{"formula": "clean (110)-oriented AlAs surface", "case": "reaction GeH4(g) → GeH3* + H* (dissociative adsorption; GeH3 goes to the Al atom and H to the As atom) at two bonded surface atoms (bare Al and bare As), A_cell = 1.36 nm²", "xc": "r2SCAN+rVV10", "length of the new Ge-Al bond in the product [Å]": 2.46, "length of the new H-As bond in the product [Å]": 1.56}